[r²SCAN] Ga4BiSb3(102) (space group I-42m): surface energy = 0.52 J/m²